First-principles data

With PBEsol on HSE06 geometries, we obtain for Hf on La's site next to a vacancy of O in hexagonal La2O3 (space group P-3m1) (charge 0, spin 1/2, on the O site with 4 La at a mean 2.39 Å, about Cs symmetry, nucleus: La with 7 O at 2.37 to 2.78 Å, 3.86 Å from the atom with the most spin) (remark: this charge is never the stable one) a N↑ − N↓ in the atom's Voronoi cell of 0.045 electrons.

Calculations on gaseous AlH(NMe3) (name: hydrido(trimethylamine)aluminium) with binary-encounter-Bethe (BEB) theory on G0W0 levels//ωB97X-D3(BJ) (remark: not checked against measurements) yield a Maxwell-averaged electron ionisation rate coefficient ⟨σv⟩ at T$_e$ = 2 eV of 2.2e-15 m³/s, a Maxwell-averaged electron ionisation rate coefficient ⟨σv⟩ at T$_e$ = 3 eV of 9.7e-15 m³/s, a Maxwell-averaged electron ionisation rate coefficient ⟨σv⟩ at T$_e$ = 5 eV of 3.9e-14 m³/s and a Maxwell-averaged electron ionisation rate coefficient ⟨σv⟩ at T$_e$ = 10 eV of 1.5e-13 m³/s.

With r²SCAN, we obtain for interstitial He in IrSi (space group Pnma) (most stable site, He next to 4 Si and 5 Ir) a He LVM energy (lowest of 3 modes, fixed host) of 80 meV, a second-lowest of the three local vibrational mode energies of He (host atoms fixed) of 95 meV and a highest vibrational mode energy ħω of He (host atoms fixed) of 104 meV.

Calculations on Pt on Ga's site in CuAu-I ordered InGaAs2 (space group P-4m2) (In and Ga in alternate (001) planes (the real alloy is mostly random), charge -1, atom: As with 1 Ga at 2.43 Å, 1 Pt at 2.43 Å and 2 In at 2.64 Å, 2.4 Å from the defect) with PBEsol ΔSCF on r2SCAN geometries (remark: such values missed their lab check; one k-point can split like atoms by about 0.3 eV) yield a ΔE$_B$(As 3d) relative to the perfect crystal of -0.24 eV.

Calculations on a Cu atom occupying an In lattice site ($\mathrm{Cu_{In}}$) in zinc-blende InP with r2SCAN+rVV10 with HSE06 band edges (remark: a charge may not be stable; this method missed its lab check) yield a maximum stable charge state of 0.00 e.

With r2SCAN+rVV10, we obtain for wurtzite GaN co-doped with Zn (8.33% of cation sites) and Si (8.33% of cation sites) ((0001)-oriented film at +2% biaxial strain, single Ga$_{40}$Zn$_4$Si$_4$N$_{48}$ special quasirandom structure, lowest unconstrained polarization-switching path found for 48 formula units) a V$_{TS}$ per cation of 23.32 Å³, a (c/a)_TS of 1.605 and a calculated energy band gap (at the transition state) of 1.84 eV.

Calculations on the aqueous oxidation of the Ge-Ge bond of Ge(OH)F2-GeH3 (a cluster model of germanium) by peracetic acid (3 further explicit waters, etchant at 1 mol/L, a second alternative to the lowest path found, multistep oxidation) with ωB97M-V/C-PCM//B3LYP-D4 (remark: this method missed its lab check; rough, as a constrained structure stands in for a saddle; ωB97M-V's barriers for Ge and SiGe are far above those from measured etch rates) yield a ΔG‡ at 25 °C (maximum rise in G from the reactants or any prior minimum) of 104.5 kJ mol⁻¹.

With HISS, we obtain for a single oxygen vacancy flanked by 2 N that substitute for 2 O, near the interface of amorphous Al$_2$O$_3$ on amorphous InGa$_3$Zn$_2$O$_8$ (a-Al$_2$O$_3$ side of interface 1, d = 0.7 Å) (remark: one site in one model; the defect moves or rebonds away from this site; includes a wider rearrangement of the stack; an unsure charge correction; the same calculation in HSE06 missed its lab check) a trap energy E$_T$ − E$_V$ for the +6/+4 transition, with respect to the a-InGa$_3$Zn$_2$O$_8$ valence band of 1.01 eV.